Calculated properties

When Y_Al-Y_Al in α-aluminium oxide (R-3c, rhombohedral) (charge -1, spin 1/2, about C1 symmetry) is calculated with HSE06, the net spin on all the Al atoms is 0.08 electrons, the net spin on all the O atoms is 0.37 electrons and the net spin on all the Y atoms is 0.55 electrons.

When Ga_Al-Hf_Al in AlN (aluminium nitride) (charge 0, spin 1/2, about C1 symmetry) is calculated with PBEsol on HSE06 geometries, the net spin on all the Al atoms is 0.37 electrons, the net spin on all the Ga atoms is 0.01 electrons, the net spin on all the Hf atoms is 0.26 electrons and the net spin on all the N atoms is 0.36 electrons.